First-principles data

NbPt6In (space group P4/mmm)
functional: r2SCAN+SOC
electronic DOS in a window of about ±0.4 eV centered on the Fermi energy: 0.348 states/eV per atom

Ca3Ag2Al7 (space group R-3m, no. 166), neutral calcium vacancy (20-fold site), supercell of 48 atoms
functional: r2SCAN+D3(BJ)-ATM+SOC
electronic DOS in a window of about ±0.4 eV centered on the Fermi energy: 0.373 states/eV per atom

LaNiCuGa (space group R3m, no. 160), gold substituting for nickel, 1 of 8 replaced
functional: DFT-HSE06
electronic DOS in a window of about ±0.4 eV centered on the Fermi energy: 0.527 states/eV per atom

Heusler UNi2Sn
functional: DFT-HSE06
remark: doubtful: a missing or small moment may come from starting with too little spin, or none
electronic DOS in a window of about ±0.4 eV centered on the Fermi energy: 0.464 states/eV per atom

YCu3Al2 (space group Cmmm, no. 65), neutral yttrium on the copper site (12-fold site), supercell of 36 atoms
functional: HISS
electronic DOS in a window of about ±0.4 eV centered on the Fermi energy: 0.297 states/eV per atom

HfRhAs (space group Pnma)
functional: r2SCAN+D3(BJ)
electronic DOS in a window of about ±0.4 eV centered on the Fermi energy: 0.213 states/eV per atom

Ru2Pt2NiAl5 (space group P4/mmm, no. 123), neutral aluminum on the platinum site, supercell of 40 atoms
functional: DFT-r2SCAN
electronic DOS in a window of about ±0.4 eV centered on the Fermi energy: 0.350 states/eV per atom

LaSn2Sb (space group P4/mmm)
functional: DFT-HSE06
electronic DOS in a window of about ±0.4 eV centered on the Fermi energy: 0.500 states/eV per atom